Calculated properties

Compound; Method; Remark; Result
lone Mo atom adsorbed on Cu(111) with both in-plane lattice constants expanded by 1.5%; transition-state theory on r2SCAN+rVV10; "not checked against measurements; only a scale, as the barrier is under 3 kT"; "surface-diffusion hop rate per path, lowest-barrier direction, 25 °C 4.9e+11 s⁻¹; surface-diffusion hop rate per path, lowest-barrier direction, 100 °C 5.9e+11 s⁻¹; surface-diffusion hop rate per path, lowest-barrier direction, 250 °C 7.3e+11 s⁻¹; surface-diffusion hop rate per path, lowest-barrier direction, 400 °C 8.2e+11 s⁻¹"
Cu/Pt(2 ML)/Ru(0001) (single adatom, pseudomorphic film); transition-state theory on RPBE with r2SCAN+rVV10's prefactor; "not checked against measurements; the added element's arrangement is assumed; only a scale, as the barrier is under 3 kT"; surface-diffusion hop rate per path, lowest-barrier direction, 400 °C 2.3e+11 s⁻¹